First-principles data

compound; symmetry; method; result
Cu2CdSiS2Te2; C2; DFT-r2SCAN; "hole conductivity effective mass (directional harmonic mean) 0.297 m_e; median optical transition energy E_med 4.414 eV"
CuCr5Se8; F-43m; DFT-r2SCAN; "DOS within ~0.4 eV of EF 0.278 states/eV per atom; spin polarisation near the Fermi level 89.15 %; max. atomic spin moment ms 3.575 μB"